DFT results

r2SCAN+rVV10 predicts that Rb₃Y₃PaSe₈ [R3̄m] has a m_e* (DOS) of 0.81 m_e, an effective conduction band density of states (300 K) of 1.8e+19 cm⁻³, a ΔE to next CB (same spin) of 0.11 eV, a density of states effective mass of holes of 17 m_e, an effective density of states in the valence band at 300 K of 1.8e+21 cm⁻³ and a valence-band separation E_v1 − E_v2 within the VBM spin channel of 1.68 eV.

DFT (r2SCAN) predicts that HfNi₄Au [F4̄3m] has an average QTAIM charge of Hf of 1.82 e, an average QTAIM charge of Ni of -0.27 e and an average QTAIM charge of Au of -0.74 e.